DFT results

compound & symmetry & system & functional & remark & result \\
\hline
Zr3Ge2 & P4/mbm & neutral Zr vacancy (6-fold site), 30-atom cell & DFT (PBEsol) & - & D(E) averaged from about 0.4 eV below to about 0.4 eV above EF 0.712 states/eV per atom \\
orthorhombic InGa2P2Sb & Imm2 & Se_P defect (next to 4 Ga), 1/10 substitution & r2SCAN meta-GGA & - & a 4.158 Å; cell parameter along the b axis 4.150 Å; unit-cell edge length c 17.49 Å; average distance from the dopant site to its 4 nearest neighbors 2.617 Å; volume change per atom 1.845 % \\
Sc5IrNi4 & P4/mmm & (110) surface, 8.8 Å film & vdW-DF-cx & - & work function Φ 3.1 eV \\
BaMgGa3 & - & (100)-oriented film, thickness: approx. 14 Å & DFT (PBEsol) & - & a 4.503 Å; cell parameter along the b axis 11.35 Å; average nearest-neighbor distance 2.806 Å; thickness between the outermost atoms 11.72 Å \\
tetragonal TiCuAl6 & P4/mmm & neutral V_Al defect (next to 8 Al and 4 Cu), simulation box of 32 atoms & r2SCAN meta-GGA & - & D(E) averaged from about 0.4 eV below to about 0.4 eV above EF 0.467 states/eV per atom \\
orthorhombic RhPtAl2 & Cmmm & neutral Al_Pt defect, 32-atom supercell, elemental reference states & rVV10 & doubtful: it includes the strain energy of another functional's geometry & formation enthalpy 2.0 eV \\
hexagonal TaMoRh3Co3 & P-6m2 & neutral Rh_Co defect, simulation box of 24 atoms & r2SCAN meta-GGA & doubtful & total spin magnetic moment of the cell 8.641 μB \\
orthorhombic ordered Ge0.75Si0.25 & Pmma & As_Ge defect (site 1 of 3), 1/24 substitution & DFT (PBEsol) & - & calculated HOMO-LUMO gap 0.000 eV \\
orthorhombic Rh3In & Pmmn & - & rMS-RPBEl & doubtful: it includes the strain energy of another functional's geometry & E_f -0.1 eV atom⁻¹ \\
hexagonal Ca5Ir3O12 & P-62m & Co_Ir defect, 1/6 substitution & r2SCAN meta-GGA & - & a 9.369 Å; unit-cell edge length c 3.211 Å; average distance from the dopant site to its 6 nearest neighbors 2.032 Å; volume change per atom -0.029 % \\
tetragonal CsHBr2 & I4/mcm & - & DFT (PBEsol) & doubtful & direction-averaged hole mass mh (harmonic mean) 1.100 m_0 \\
tetragonal FeAl2B2 & P4/mbm & Ge_Al defect, 1/16 substitution & DFT (PBEsol) & doubtful & total spin magnetic moment of the cell 1.654 μB \\
trigonal Hf4ZrSe6Te4 & P3m1 & As_Te defect (site 2 of 4), 1/12 substitution & r2SCAN+D3(BJ) & - & substitutional energy 1.1 eV \\
gadolinium monosilicide & - & (010)-oriented film, thickness: approx. 8 Å & r2SCAN meta-GGA & - & D(E) averaged from about 0.2 eV below to about 0.2 eV above EF 0.325 states/eV per atom; spin polarization near EF 63.95 %; maximum local spin moment 7.325 μB \\
Cr3CoTe8 & C2/m & - & rVV10 & - & mean atomic volume 26 Å^3/atom \\
rhombohedral Fe2PtNi & R-3m & (11-20) face, film 7.8 angstroms in thickness & HSE06 hybrid DFT & - & net magnetization 1.9 Bohr magnetons per atom \\